Computed values

formula, space group, method, formation energy [eV atom⁻¹]
Nb15Ga, Pm-3m, r²SCAN, 0.0
HfTa5C3Ge3, P3m1, r²SCAN, 0.1